Simulation summary

r2SCAN's bands fitted to HSE06's (with spin-orbit coupling) gives CdTe2 (Pa-3) (temperature: 600, bands: hse06, carriers: holes, doping: 19) an energy gap Eg of the band structure used, at the HSE06+SOC level of 0.98 eV.
r2SCAN's bands fitted to HSE06's (with spin-orbit coupling) gives Zn2AsP (No. 29) (temperature: 600, bands: hse06, carriers: electrons, doping: 19) an energy gap Eg of the band structure used, at the HSE06+SOC level of 1.06 eV.
r2SCAN's bands fitted to HSE06's (with spin-orbit coupling) gives AgAlGeSe4 (I-4) (temperature: 600, bands: hse06, carriers: holes, doping: 19) an energy gap Eg of the band structure used, at the HSE06+SOC level of 2.37 eV.
r2SCAN's bands fitted to HSE06's (with spin-orbit coupling) predicts that CuSbTe2 (Pnma) (temperature: 600, bands: hse06, carriers: holes, doping: 19) has an energy gap Eg of the band structure used, at the HSE06+SOC level of 0.63 eV.
r2SCAN's bands fitted to HSE06's (with spin-orbit coupling) gives MoLa2O6 (No. 142) an energy gap Eg of the band structure used, at the HSE06+SOC level of 4.00 eV.
r2SCAN's bands fitted to HSE06's (with spin-orbit coupling) predicts that GeWO4 (No. 198) (temperature: 600, bands: hse06, carriers: holes, doping: 19) has an energy gap Eg of the band structure used, at the HSE06+SOC level of 4.65 eV.
r2SCAN's bands fitted to HSE06's (with spin-orbit coupling) gives NbTaBaSe4 (No. 57) (temperature: 600, bands: hse06, carriers: holes, doping: 19) an energy gap Eg of the band structure used, at the HSE06+SOC level of 0.97 eV.
r2SCAN's bands fitted to HSE06's (with spin-orbit coupling) predicts that Bi4Au3La3 (No. 220) (temperature: 300, bands: hse06, carriers: holes, doping: 19) has an energy gap Eg of the band structure used, at the HSE06+SOC level of 0.49 eV.
r2SCAN's bands fitted to HSE06's (with spin-orbit coupling) predicts that TaTiKO5 (No. 62) (temperature: 300, bands: hse06, carriers: holes, doping: 19) has an energy gap Eg of the band structure used, at the HSE06+SOC level of 4.77 eV.
r2SCAN's bands fitted to HSE06's (with spin-orbit coupling) gives ScSbTe3 (No. 160) (temperature: 600, bands: hse06, carriers: holes, doping: 19) an energy gap Eg of the band structure used, at the HSE06+SOC level of 0.38 eV.
r2SCAN's bands fitted to HSE06's (with spin-orbit coupling) gives MgAs2P2 (P41212) (temperature: 900, bands: hse06, carriers: electrons, doping: 19) an energy gap Eg of the band structure used, at the HSE06+SOC level of 1.89 eV.
r2SCAN's bands fitted to HSE06's (with spin-orbit coupling) predicts that ZnHgGeTe4 (No. 82) (temperature: 600, bands: hse06, carriers: electrons, doping: 19) has an energy gap Eg of the band structure used, at the HSE06+SOC level of 1.12 eV.
r2SCAN's bands fitted to HSE06's (with spin-orbit coupling) gives BaCdZnSb2 (Pnma) (temperature: 600, bands: hse06, carriers: electrons, doping: 19) an energy gap Eg of the band structure used, at the HSE06+SOC level of 0.33 eV.
r2SCAN's bands fitted to HSE06's (with spin-orbit coupling) gives HgAsP (No. 92) (temperature: 600, bands: hse06, carriers: electrons, doping: 19) an energy gap Eg of the band structure used, at the HSE06+SOC level of 1.29 eV.
r2SCAN's bands fitted to HSE06's (with spin-orbit coupling) gives ZnCd3Se4 (No. 215) an energy gap Eg of the band structure used, at the HSE06+SOC level of 1.56 eV.
r2SCAN's bands fitted to HSE06's (with spin-orbit coupling) predicts that UBiBaKO7 (No. 74) (temperature: 900, bands: hse06, carriers: electrons, doping: 19) has an energy gap Eg of the band structure used, at the HSE06+SOC level of 2.56 eV.
r2SCAN's bands fitted to HSE06's (with spin-orbit coupling) predicts that arsenic tritelluride (No. 14) (temperature: 300, bands: hse06, carriers: holes, doping: 19) has an energy gap Eg of the band structure used, at the HSE06+SOC level of 0.86 eV.
r2SCAN's bands fitted to HSE06's (with spin-orbit coupling) predicts that TlAlO3 (P63/mmc) (temperature: 300, bands: hse06, carriers: electrons, doping: 19) has an energy gap Eg of the band structure used, at the HSE06+SOC level of 2.32 eV.
r2SCAN's bands fitted to HSE06's (with spin-orbit coupling) gives strontium germanate (No. 221) (temperature: 300, bands: hse06, carriers: electrons, doping: 19) an energy gap Eg of the band structure used, at the HSE06+SOC level of 2.01 eV.
r2SCAN's bands fitted to HSE06's (with spin-orbit coupling) predicts that KNaAl2Sb8 (Pm) has an energy gap Eg of the band structure used, at the HSE06+SOC level of 0.41 eV.
r2SCAN's bands fitted to HSE06's (with spin-orbit coupling) predicts that ZnHg11S12 (No. 1) (temperature: 600, bands: hse06, carriers: electrons, doping: 19) has an energy gap Eg of the band structure used, at the HSE06+SOC level of 2.45 eV.
r2SCAN's bands fitted to HSE06's (with spin-orbit coupling) gives half-Heusler IrHfSb (temperature: 900, bands: hse06, carriers: holes, doping: 19) an energy gap Eg of the band structure used, at the HSE06+SOC level of 1.52 eV.
r2SCAN's bands fitted to HSE06's (with spin-orbit coupling) predicts that sulvanite-type copper vanadium telluride (No. 215) (temperature: 300, bands: hse06, carriers: electrons, doping: 19) has an energy gap Eg of the band structure used, at the HSE06+SOC level of 1.00 eV.
r2SCAN's bands fitted to HSE06's (with spin-orbit coupling) gives AuCaSrSb (No. 129) (temperature: 300, bands: hse06, carriers: holes, doping: 19) an energy gap Eg of the band structure used, at the HSE06+SOC level of 0.60 eV.